DFT results

We ran LDA on the (112̄0) MgLaPd₄In₂ surface (R3̄m, #166) (6.8 Å thick film) (remark: doubtful) and found that its density of states N(E) averaged over approximately E_F ± 0.2 eV is 0.576 states/eV per atom.
We ran HSE06 on the (112̄0) Ba₂AuCu surface (R3m, #160) (11.4 Å thick film) and found that its density of states N(E) averaged over approximately E_F ± 0.2 eV is 0.514 states/eV per atom.
When the (110) surface of ScAuZnIn (F-43m) (4.7 Å film) is calculated with optB88-vdW (remark: doubtful), the density of states N(E) averaged over approximately E_F ± 0.2 eV is 0.748 states/eV per atom.
When the (010) Mn₂Rh₃Ge surface (Cmmm, #65) (6.4 Å thick film) is calculated with r2SCAN, the density of states N(E) averaged over approximately E_F ± 0.2 eV is 0.541 states/eV per atom, the spin polarization near E_F is 14.81 % and the largest local magnetic moment (spin contribution) is 4.258 μB.
We ran HSE06 on the (111) Mg₃Ga surface (Pm3̄m, #221) (5.0 Å thick film) (remark: doubtful) and found that its density of states N(E) averaged over approximately E_F ± 0.2 eV is 0.347 states/eV per atom.
We ran PBEsol on the (101) TiAu₂ surface (I4/mmm, #139) (6.3 Å thick film) and found that its density of states N(E) averaged over approximately E_F ± 0.2 eV is 1.193 states/eV per atom, its spin polarization near E_F is 14.91 % and its largest local magnetic moment (spin contribution) is 0.320 μB.
We ran r2SCAN+SOC on the (100) SrRuGe₃ surface (I4mm, #107) (6.6 Å thick film) and found that its density of states N(E) averaged over approximately E_F ± 0.2 eV is 0.550 states/eV per atom.
When the (101) Y₅GaAl₄ surface (P4/mmm, #123) (10.5 Å thick film) is calculated with PBEsol, the density of states N(E) averaged over approximately E_F ± 0.2 eV is 0.721 states/eV per atom.
We ran v2-sregTM on IrZn₂Ge (P6₃/mmc, #194) and found that its density of states N(E) averaged over approximately E_F ± 0.2 eV is 0.193 states/eV per atom.
We ran HSE06 on the (100) MgPd₇Sb₂As₂ surface (C2/m, #12) (8.1 Å thick film) and found that its density of states N(E) averaged over approximately E_F ± 0.2 eV is 0.281 states/eV per atom.
We ran LDA on the (010) CaRhZn surface (Pnma, #62) (13.1 Å thick film) and found that its density of states N(E) averaged over approximately E_F ± 0.2 eV is 0.435 states/eV per atom.
We ran rVV10 on a two-dimensional crystal of VPtSSe₃ (Cm, #8) (2 layers thick) and found that its density of states N(E) averaged over approximately E_F ± 0.2 eV is 0.350 states/eV per atom, its spin polarization near E_F is 72.42 % and its largest local magnetic moment (spin contribution) is 1.049 μB.